Calculated properties

Task: estimate the PBEsol result for InCu₂ScS₄ (I4̄) (+1.5% biaxial strain in the (100) plane, other dimensions held).
Answer: mean nearest-neighbour (NN) spacing 2.359 Å, shortest S nearest-neighbour distance 2.317 Å and maximum first-shell S–neighbour separation r_max 2.494 Å

Task: estimate the PBEsol result for MnP-type FeP (Pnma) (+4.5% biaxial strain in the (001) plane, other dimensions held).
Answer: mean nearest-neighbour (NN) spacing 2.246 Å, shortest P nearest-neighbour distance 2.246 Å and maximum first-shell P–neighbour separation r_max 2.711 Å

Q: What does PBE+D3(BJ) give for Re₂Mo₂S₅Se₃ (Pm) (+4.5% shear strain between [010] and [001]) (remark: doubtful: the cells may differ in a second way, such as a distortion that only some of them made, so their differences needn't come from the stated change)?
A: The mean nearest-neighbour (NN) spacing is 2.427 Å, the shortest Re nearest-neighbour distance is 2.387 Å and the maximum first-shell Re–neighbour separation r_max is 2.542 Å.

Task: estimate the PBEsol result for beta-quartz SiO₂ (+1.5% biaxial strain in the (0001) plane, other dimensions held).
Answer: mean nearest-neighbour (NN) spacing 1.628 Å, shortest Si nearest-neighbour distance 1.628 Å and maximum first-shell Si–neighbour separation r_max 1.628 Å

Q: What does r2SCAN give for ZrWC2 (Pmm2) (-3% uniaxial strain along [001], other dimensions held)?
A: The mean nearest-neighbour (NN) spacing is 2.207 Å, the shortest Zr nearest-neighbour distance is 2.317 Å and the maximum first-shell Zr–neighbour separation r_max is 2.400 Å.

Task: estimate the PBE result for Ni₃IrSi₈ (R3̄m) (+2.4% biaxial strain in the (0001) plane, other dimensions held).
Answer: mean nearest-neighbour (NN) spacing 2.393 Å, shortest Ir nearest-neighbour distance 2.468 Å and maximum first-shell Ir–neighbour separation r_max 2.479 Å

Task: estimate the PBE result for Cr₂FeKO₈ (C2/m) (+2% biaxial strain in the (001) plane, other dimensions held).
Answer: mean nearest-neighbour (NN) spacing 1.788 Å, shortest Cr nearest-neighbour distance 1.618 Å and maximum first-shell Cr–neighbour separation r_max 1.687 Å

Task: estimate the PBE+D3(BJ) result for BiSb₃Te₆ (R3m) (+1.5% biaxial strain in the (0001) plane, other dimensions held).
Answer: mean nearest-neighbour (NN) spacing 3.069 Å, shortest Bi nearest-neighbour distance 3.077 Å and maximum first-shell Bi–neighbour separation r_max 3.252 Å